DFT results

1. reactant complex of the gas-phase abstraction Ir(acac)(CO)2 + CH3 → Ir(CH3C(O)CHC(CH2)O)(CO)2 + CH4, doublet; acac: acetylacetonate: ωB97X-D3(BJ) length of the C–H bond that is cleaved in the reaction 1.10 angstrom, Mayer bond order of the reaction's scissile C–H bond 0.95, r_C–H (bond formed during the reaction) 3.88 angstrom, MBO(C–H) for the bond formed during the reaction 0.00
2. thermal Ir ALD process (precursor: Ir(C2H4)2(C5H5), reactants: O$_3$ then H$_2$, substrate: Ir(211)), doses: 10 Pa for 2 s then 100 Pa for 10 s then 100 Pa for 10 s, with 5 s purges: a mean-field microkinetic model on optB88-vdW//rev-vdW-DF2 (worse than guessing on published processes) (remark: this model missed its lab check; every site acts as a step edge in the model; the precursor already loosens a ligand as it lands; the model has no sink for the precursor's carbon, so any that stays limits growth; no sign that the precursor is stable; near this end, the outcome rests on a by-product's vapour pressure, which is very unsure) maximum ALD window temperature in a 50–400 °C scan 400 °C
3. Be–Re pair (neutral atoms, isolated), ΔE = E$_{pair}$ − ΣE_atom, lowest electronic state identified: scalar-relativistic PBE0 (remark: not checked against measurements) two-body interaction energy at 0.45 Å separation 656.8 eV, two-body interaction energy at 0.5 Å separation 479.3 eV, two-body interaction energy at 0.6 Å separation 270.0 eV
4. NiAl in Pm-3m, Si on Ni's site at the antiphase boundary on (112), with a shift of 1/2[11-1]: DFT-r2SCAN (remark: not checked against measurements; may be too low, as whole planes slid) segregation energy at the site closest to the fault plane (negative = bound) -1.208 eV
5. α-cristobalite SiO2(101) with 4.9 single silanols per nm², etch step (*O)3HfF + HF(g) → (*O)2HfF2···*OH (HF adding across the Hf-O back bond; Hf in place of the reacting Si atom), 1.63 nm² cell: r²SCAN+rVV10 ZPE correction to E$_a$ (adsorbed state → TS) -0.01 eV, ZPE correction to the transition-state energy relative to the separated reactants 0.03 eV, ΔZPE for reactant adsorption 0.05 eV, vibrational zero-point correction to the product energy with respect to the infinitely separated reactants 0.11 eV
6. single Ru adatom on W(110) with 0.25 ML Sn substituted into the top layer: RPBE (remark: not checked against measurements; the added element's arrangement is assumed) activation energy for adatom hopping along the easiest direction 1.369 eV, adatom–substrate atom exchange barrier 1.519 eV
7. reaction Mo((CH3)3CN)2(N(CH3)2)2* → Mo((CH3)3CN)2(N(CH3)2)* + N(CH3)2* on Mo(110) precovered with 3.4 C2H5 per nm², slab cell with a surface area of 1.75 nm²: optB88-vdW//rev-vdW-DF2 (remark: the same calculation in rev-vdW-DF2 missed its lab check on clean surfaces' barriers; the barrier may be too high, as the path starts above the reactants' lowest state) E$_a$,app (from the gas-phase reactant) -2.07 eV, ΔE$_{TS}$ relative to the clean surface (gas-phase reference for both) 1.94 eV
8. vapor-phase GeF$_3$(NH$_2$) splitting into neutral GeF$_3$ and NH$_2$ fragments: ωB97M-V//ωB97X-D3(BJ) (remark: not checked against measurements) energy required to break the bond at T = 0 K 3.82 eV
9. TiSi$_2$ (titanium disilicide) in Cmcm, off-stoichiometric, +0.2 at.% Si: r²SCAN + transition-state theory with r²SCAN vibrations (remark: this method missed its lab check on diffusion in compounds; leaves out a mechanism that could be faster; a lower path may exist) diffusion activation energy Q in the a direction at 300 °C for net transport of entire formula units (not tracer diffusion) 3.75 eV, log10[D$_f$.u. (cm² s⁻¹)] for net mass transport, not tracer diffusion, at 100 °C, ∥ a -50.7, log10[D$_f$.u. (cm² s⁻¹)] for net mass transport, not tracer diffusion, at 300 °C, ∥ a -33.1, log10[D$_f$.u. (cm² s⁻¹)] for net mass transport, not tracer diffusion, at 400 °C, ∥ a -28.2, D$_0$ for net transport of whole formula units (not tracer), ∥ a 0.8 cm²/s, activation volume ΔV* of the net-transport diffusion coefficient of complete formula units along a (not a tracer coefficient) 1.24 atomic volumes
10. amorphous InGaZnO$_4$ with a low mass density of 4.75 g cm⁻³, Zn atom (neighbours O at 1.83, 1.88 and 1.88 Å; nearest metal Zn at 2.95 Å; 2.43 Å from the defect) at an O vacancy (charge +2; the missing O was bonded to 2 In and 1 Zn; nearest metals Zn at 2.4 Å, Zn at 2.8 Å, In at 2.9 Å, Ga at 3.9 Å and Zn at 4.0 Å): LAK ΔSCF on r²SCAN geometries (remark: not checked against measurements; a learned potential made the glass; includes a lasting rearrangement of the glass; without the cell's charged background, about 0.2 eV higher per unit of positive charge) Zn 2p core-level shift (CLS) from the mean Zn binding energy in the pristine film 0.74 eV
11. Mg-substituted polar orthorhombic Hf$_{0.5}$Zr$_{0.5}$O$_2$ with Mg on 3.12% of cation sites and 1.56% of the O sites vacant to compensate it, (001)-oriented film at -3% biaxial strain, single Zr$_{16}$Hf$_{15}$MgO$_{63}$ special quasirandom structure: r²SCAN+rVV10 (remark: not checked against measurements) average clamped static dielectric constant 21.4, out-of-plane static dielectric constant at fixed strain 24.7, orientationally averaged ε$_∞$ 4.85, long-axis (a) static dielectric constant, strain-clamped 18.2, static dielectric constant along b at fixed strain 21.3, static relative permittivity ε$_r$ along the polar c-axis at constant strain 24.7
12. (benzene)(1,3-cyclohexadiene)ruthenium adsorbed on hydroxylated monoclinic HfO2(-111), with 2.3 terminal OH and 2.3 bridging OH per nm², coverage 0.76 per nm², intact: r²SCAN+rVV10 shortest bond from adsorbate H to surface Hf 2.43 angstrom, maximum adsorption-induced Ru–C bond length change 0.021 angstrom